{"formula": "two-atom system of uncharged As and Hf in free space", "case": "lowest-energy electronic solution found", "xc": "scalar-relativistic r²SCAN", "energy gap between the two lowest electronic configurations found at 0.6 Å [eV]": 0.15, "energy gap between the two lowest electronic configurations found at 0.9 Å [eV]": 0.13, "energy gap between the two lowest electronic configurations found at 1.2 Å [eV]": 0.20, "energy gap between the two lowest electronic configurations found at 1.3 Å [eV]": 0.01, "energy gap between the two lowest electronic configurations found at 1.4 Å [eV]": 0.02, "energy gap between the two lowest electronic configurations found at 1.5 Å [eV]": 0.19}
{"formula": "two-atom system of uncharged N and Pd in free space", "case": "lowest-energy electronic solution found", "xc": "scalar-relativistic r²SCAN", "energy gap between the two lowest electronic configurations found at 1 Å [eV]": 0.03, "energy gap between the two lowest electronic configurations found at 1.1 Å [eV]": 0.17, "energy gap between the two lowest electronic configurations found at 1.2 Å [eV]": 0.37, "energy gap between the two lowest electronic configurations found at 1.3 Å [eV]": 0.53, "energy gap between the two lowest electronic configurations found at 1.4 Å [eV]": 0.66, "energy gap between the two lowest electronic configurations found at 1.5 Å [eV]": 0.75}
{"formula": "two-atom system of uncharged Kr and Lu in free space", "case": "lowest-energy electronic solution found", "xc": "scalar-relativistic r²SCAN", "energy gap between the two lowest electronic configurations found at 1.2 Å [eV]": 0.79, "energy gap between the two lowest electronic configurations found at 1.3 Å [eV]": 0.21, "energy gap between the two lowest electronic configurations found at 1.4 Å [eV]": 0.67, "energy gap between the two lowest electronic configurations found at 1.5 Å [eV]": 0.62, "energy gap between the two lowest electronic configurations found at 1.6 Å [eV]": 0.45, "energy gap between the two lowest electronic configurations found at 1.8 Å [eV]": 0.25}
{"formula": "two-atom system of uncharged Y and Au in free space", "case": "lowest-energy electronic solution found", "xc": "scalar-relativistic r²SCAN", "energy gap between the two lowest electronic configurations found at 0.35 Å [eV]": 0.12, "energy gap between the two lowest electronic configurations found at 0.4 Å [eV]": 0.32, "energy gap between the two lowest electronic configurations found at 0.45 Å [eV]": 0.77, "energy gap between the two lowest electronic configurations found at 0.5 Å [eV]": 0.04, "energy gap between the two lowest electronic configurations found at 0.6 Å [eV]": 0.28, "energy gap between the two lowest electronic configurations found at 0.7 Å [eV]": 0.35}
{"formula": "two-atom system of uncharged F and Sr in free space", "case": "lowest-energy electronic solution found", "xc": "scalar-relativistic r²SCAN", "energy gap between the two lowest electronic configurations found at 0.6 Å [eV]": 0.81, "energy gap between the two lowest electronic configurations found at 0.7 Å [eV]": 0.81, "energy gap between the two lowest electronic configurations found at 0.8 Å [eV]": 0.34, "energy gap between the two lowest electronic configurations found at 0.9 Å [eV]": 0.59, "energy gap between the two lowest electronic configurations found at 1 Å [eV]": 0.79, "energy gap between the two lowest electronic configurations found at 1.1 Å [eV]": 0.98}
{"formula": "two-atom system of uncharged Sb and Cs in free space", "case": "lowest-energy electronic solution found", "xc": "scalar-relativistic r²SCAN", "energy gap between the two lowest electronic configurations found at 2.6 Å [eV]": 0.10, "energy gap between the two lowest electronic configurations found at 2.8 Å [eV]": 0.57, "energy gap between the two lowest electronic configurations found at 3 Å [eV]": 0.24}
{"formula": "an isolated pair of neutral Ag and W atoms", "case": "lowest electronic state found", "xc": "scalar-relativistic r²SCAN", "energy gap between the two lowest electronic configurations found at 0.4 Å [eV]": 0.02, "energy gap between the two lowest electronic configurations found at 0.45 Å [eV]": 0.67, "energy gap between the two lowest electronic configurations found at 0.5 Å [eV]": 0.61, "energy gap between the two lowest electronic configurations found at 0.6 Å [eV]": 0.40, "energy gap between the two lowest electronic configurations found at 0.7 Å [eV]": 0.04, "energy gap between the two lowest electronic configurations found at 0.8 Å [eV]": 0.19}
{"formula": "two-atom system of uncharged Xe and Pb in free space", "case": "lowest-energy electronic solution found", "xc": "scalar-relativistic r²SCAN", "energy gap between the two lowest electronic configurations found at 0.4 Å [eV]": 0.86, "energy gap between the two lowest electronic configurations found at 0.6 Å [eV]": 0.98, "energy gap between the two lowest electronic configurations found at 0.7 Å [eV]": 0.05, "energy gap between the two lowest electronic configurations found at 0.8 Å [eV]": 0.23, "energy gap between the two lowest electronic configurations found at 0.9 Å [eV]": 0.02, "energy gap between the two lowest electronic configurations found at 1 Å [eV]": 0.80}
{"formula": "two-atom system of uncharged O and Mo in free space", "case": "lowest-energy electronic solution found", "xc": "scalar-relativistic r²SCAN", "energy gap between the two lowest electronic configurations found at 0.15 Å [eV]": 0.09, "energy gap between the two lowest electronic configurations found at 0.7 Å [eV]": 0.70, "energy gap between the two lowest electronic configurations found at 0.8 Å [eV]": 0.17, "energy gap between the two lowest electronic configurations found at 0.9 Å [eV]": 0.71, "energy gap between the two lowest electronic configurations found at 1.1 Å [eV]": 0.86, "energy gap between the two lowest electronic configurations found at 1.2 Å [eV]": 0.54}
{"formula": "two-atom system of uncharged Mg and Ge in free space", "case": "lowest-energy electronic solution found", "xc": "scalar-relativistic r²SCAN", "energy gap between the two lowest electronic configurations found at 0.7 Å [eV]": 0.72, "energy gap between the two lowest electronic configurations found at 0.8 Å [eV]": 0.17, "energy gap between the two lowest electronic configurations found at 0.9 Å [eV]": 0.17, "energy gap between the two lowest electronic configurations found at 1 Å [eV]": 0.40, "energy gap between the two lowest electronic configurations found at 1.1 Å [eV]": 0.58, "energy gap between the two lowest electronic configurations found at 1.2 Å [eV]": 0.70}
{"formula": "two-atom system of uncharged Cu and W in free space", "case": "lowest-energy electronic solution found", "xc": "scalar-relativistic r²SCAN", "energy gap between the two lowest electronic configurations found at 1 Å [eV]": 0.26, "energy gap between the two lowest electronic configurations found at 1.1 Å [eV]": 0.01, "energy gap between the two lowest electronic configurations found at 1.2 Å [eV]": 0.34, "energy gap between the two lowest electronic configurations found at 1.3 Å [eV]": 0.71, "energy gap between the two lowest electronic configurations found at 1.4 Å [eV]": 0.87, "energy gap between the two lowest electronic configurations found at 2 Å [eV]": 0.99}
{"formula": "an isolated pair of neutral S and Ru atoms", "case": "lowest electronic state found", "xc": "scalar-relativistic r²SCAN", "energy gap between the two lowest electronic configurations found at 0.6 Å [eV]": 0.49, "energy gap between the two lowest electronic configurations found at 0.7 Å [eV]": 0.21, "energy gap between the two lowest electronic configurations found at 0.8 Å [eV]": 0.10, "energy gap between the two lowest electronic configurations found at 1 Å [eV]": 0.99, "energy gap between the two lowest electronic configurations found at 1.1 Å [eV]": 0.19, "energy gap between the two lowest electronic configurations found at 1.2 Å [eV]": 0.22}